DFT results

Ag1 Al1 O4 Zn2 (No. 121) was studied in HSE06, where its electronic permittivity equals 3.70, its refractive index equals 1.92, its birefringence equals 0.034, its reflectance below the gap equals 0.100 and its electronic polarisability equals 11.0 Å³ per formula unit.
Within HSE06, barium zirconium borate (No. 167) is found to have an electronic permittivity of 3.13, a refractive index of 1.77, a birefringence of 0.134, a reflectance below the gap of 0.077 and an electronic polarisability of 13.0 Å³ per formula unit.
perovskite YGaO3 (Pnma) was studied in HSE06, where its electronic permittivity equals 4.01, its refractive index equals 2.00, its birefringence equals 0.026, its reflectance below the gap equals 0.111 and its electronic polarisability equals 6.56 Å³ per formula unit.
Ca2FeSbO6 (P21/c) was studied in HSE06, where its electronic permittivity equals 4.21, its refractive index equals 2.05, its birefringence equals 0.017, its reflectance below the gap equals 0.119 and its electronic polarisability equals 14.4 Å³ per formula unit.
Measurements on Bi2Te3 (R-3m) find a refractive index of 9.2. Measurements on Bi2Te3 (phase not stated) find an electronic permittivity of 85 (in the basal plane, 15 K, infrared reflectance). Within HSE06, bismuth telluride (No. 160) is found to have an electronic permittivity of 18.3, a refractive index of 4.28, a birefringence of 0.708, a reflectance below the gap of 0.386 and an electronic polarisability of 36.1 Å³ per formula unit.
Within HSE06, Ba5Bi2O10 (Cc) is found to have an electronic permittivity of 3.84, a refractive index of 1.96, a birefringence of 0.095, a reflectance below the gap of 0.105 and an electronic polarisability of 36.5 Å³ per formula unit.
K4 P2 Zn1 (No. 166) was studied in r2SCAN and r2SCAN+rVV10, where its electronic permittivity equals 4.24, its ionic permittivity equals 3.39, its refractive index equals 2.06, its birefringence equals 0.320, its reflectance below the gap equals 0.120 and its electronic polarisability equals 29.1 Å³ per formula unit.
Ca1 Cl1 Cu1 O3 Sm1 (No. 129) was studied in r2SCAN and HSE06, where its electronic permittivity equals 4.15, its ionic permittivity equals 9.93, its refractive index equals 2.04, its birefringence equals 0.188, its reflectance below the gap equals 0.117 and its electronic polarisability equals 12.5 Å³ per formula unit.
Within HSE06, Cu1 O8 P2 V1 (No. 11) is found to have an electronic permittivity of 3.68, a refractive index of 1.92, a birefringence of 0.145, a reflectance below the gap of 0.099 and an electronic polarisability of 15.2 Å³ per formula unit.
FeV(PO4)2F2 (P-1) was studied in r2SCAN+U and HSE06, where its electronic permittivity equals 4.06, its ionic permittivity equals 15.1, its refractive index equals 2.02, its birefringence equals 0.403, its reflectance below the gap equals 0.113 and its electronic polarisability equals 20.1 Å³ per formula unit.
Cu2InGaO4 (P-3m1) was studied in HSE06, where its electronic permittivity equals 4.56, its refractive index equals 2.14, its birefringence equals 0.198, its reflectance below the gap equals 0.131 and its electronic polarisability equals 12.7 Å³ per formula unit.
As1 O5 P1 (No. 19) was studied in HSE06, where its electronic permittivity equals 2.96, its refractive index equals 1.72, its birefringence equals 0.049, its reflectance below the gap equals 0.070 and its electronic polarisability equals 7.43 Å³ per formula unit.